First-principles data

amorphous HfO2 with 6.7 OH/nm², reaction O-H* + Hf(NMe2)4 → O-Hf(NMe2)3* + HNMe2 (Hf(NMe2)4 = tetrakis(dimethylamido)hafnium) at a full inhibitor layer of HCOOH (bound by HCOOH + OH* → CHO2* + H2O; 6.7 per nm²), less one molecule per cell,, 1.19 nm² surface unit cell, gas-phase pressure of 10 Pa / transition-state theory on HSE06-D3(BJ)//r2SCAN+rVV10 (remark: not checked against measurements; a lower path may exist; an unconfirmed saddle; one patch of a glass that a learned potential made; other bonds change too; the inhibitors move aside, over an unknown barrier; with estimated vibrations) / log10(net TOF / s⁻¹) at 150 °C, without competing reactions 3.8 / log10(net TOF / s⁻¹) at 250 °C, without competing reactions 2.0 / log10(net TOF / s⁻¹) at 350 °C, without competing reactions 0.6
bare CoSi2(111), ending in a Si-Co-Si trilayer, reaction Hf(NMe2)4 → C8H23HfN4* + H* (by C-H scission; Hf(NMe2)4 = tetrakis(dimethylamido)hafnium) at a full inhibitor layer of butanethiol (bound by BuSH → C4H9S* + H*; 3.6 per nm²), less one molecule per cell,, 1.10 nm² cell / optB88-vdW//r2SCAN+rVV10 (remark: not checked against measurements; other bonds change too) / adsorbed-product state energy with respect to the isolated reactants -0.44 eV
pristine W(110), reaction AlEt3 → C6H14Al* + H* (by C-H scission; AlEt3 = triethylaluminium) at a full inhibitor layer of butanethiol (bound by BuSH → C4H9S* + ½ H2; 6.1 per nm²), less one molecule per cell,, 1.48 nm² surface unit cell, gas-phase pressure of 10 Pa / transition-state theory on optB88-vdW//r2SCAN+rVV10 (remark: not checked against measurements; from a constrained structure, not a true saddle; the inhibitors move aside, over an unknown barrier; the reference layer relaxed to a lower form; the top may be a constrained point on the way into the layer; with estimated vibrations) / log10 of the reverse rate constant in s⁻¹ at 250 °C 1.4 / log10 of the reaction probability at 250 °C -14.3
(101)-oriented α-cristobalite SiO2 capped with 4.9 OCH3 per nm² of surface, RuO4 adsorbed, 1.63 nm² surface unit cell, gas-phase pressure of 10 Pa / transition-state theory on r2SCAN+rVV10 (remark: not checked against measurements) / log10(equilibrium coverage) of the molecularly adsorbed species at 250 °C, as a fraction of sites and with reactions neglected -7.3
pristine Cu(111), reaction C6H9* + H2 → BuCCH + H* at a full inhibitor layer of 1-hexyne (bound by BuCCH → C6H9* + ½ H2; 6.1 per nm²), 1.48 nm² supercell / r2SCAN+rVV10 (remark: this method missed its lab check on layers' densities and losses) / adsorbed-product state energy with respect to the isolated reactants -0.45 eV / ΔE_rxn (separated reactants → separated products) 1.37 eV / ΔE_rxn (separated reactants → separated products, surface annealed) 1.10 eV / gaseous product desorption energy 1.82 eV
pristine Ru(0001), bis(ethylcyclopentadienyl)ruthenium adsorbed on a full inhibitor layer of butyl(dimethylamino)dimethylsilane (bound by SiMe2(nBu)(NMe2) → SiC8H20N* + ½ H2; 1.9 per nm²), less one molecule per cell,, 1.57 nm² supercell / r2SCAN+rVV10 (remark: not checked against measurements; the inhibitors move aside, over an unknown barrier) / ΔE_ads for the molecularly adsorbed state (negative = stable) -0.89 eV
bare TiN(100) slab, Mo(CO)6 adsorbed on a full inhibitor layer of 1,2,4-triazole (bound by triazole → C2H2N3* + ½ H2; 5.6 per nm²), less one molecule per cell,, 1.78 nm² supercell / r2SCAN+rVV10 / minimum interatomic distance between O of the adsorbed molecule and Ti of the substrate surface 2.77 Å / vertical distance of the precursor's Mo above the undisturbed layer's highest heavy atom 1.6 Å / net Bader charge on the adsorbed molecule -0.02 e
amorphous Al2O3 with no terminating surface groups, reaction [C6H6N]* + HfCl4 → Cl* + [C6H6N]HfCl3 at a full inhibitor layer of aniline (bound by aniline → C6H6N* + H*; 2.7 per nm²), 1.11 nm² supercell / optB88-vdW//r2SCAN+rVV10 (remark: not checked against measurements; from a constrained structure, not a true saddle; one patch of a glass that a learned potential made; the products lie above the transition state) / transition-state energy relative to the separated reactants -0.69 eV
amorphous Si3N4 with 4.3 NH2 and 4.3 NH per nm², carrying the product of N-H* + Ru(acac)2(CO)2 → N-Ru(acac)(CO)2* + Hacac, reaction Ru(acac)(CO)2* + H2 → RuH(CO)2* + Hacac, 2.33 nm² surface unit cell, gas-phase pressure of 10 Pa / transition-state theory on ωB97M-V//r2SCAN+rVV10 (remark: not checked against measurements; its edge-sharing tetrahedra may be unusually reactive; one patch of a glass that a learned potential made; the precursor's own reaction is doubtful; the slab has a lower form) / log10(net TOF / s⁻¹) at 150 °C, without competing reactions -5.8 / log10(net TOF / s⁻¹) at 250 °C, without competing reactions -4.3 / log10(net TOF / s⁻¹) at 350 °C, without competing reactions -3.2 / log10(net TOF / s⁻¹) at 450 °C, without competing reactions -2.5
native cobalt oxide, modelled as wurtzite CoO(0001) with 5.7 bridging OH/nm², reaction O-H* + HfCp2Me2 → O-Hf(C5H5)2Me* + CH4 (HfCp2Me2 = bis(cyclopentadienyl)dimethylhafnium), 1.40 nm² surface unit cell, gas-phase pressure of 10 Pa / transition-state theory on HSE06-D3(BJ)//r2SCAN+rVV10 (remark: not checked against measurements) / Arrhenius activation energy of the gaseous product's desorption step, 250 °C 0.30 eV / lg(k_des/s⁻¹) for gaseous product desorption, T = 250 °C 11.4